We ran r2SCAN+rVV10 shifted to the HSE06 gap on Cl4 Ga1 Hg2 Na1 [P1, triclinic] and found that its refractive index at 589 nm nearly normal to the ab plane is 1.96, its n(589 nm) at 30° from the b axis is 2.03 and its n(589 nm) at 3° from the a axis is 2.28.
When Ag2 F8 Sr1 Tl1 [P2/m, monoclinic] is calculated with r2SCAN meta-GGA, the density of states at the Fermi level with spin-orbit coupling is 0.31 per eV per atom.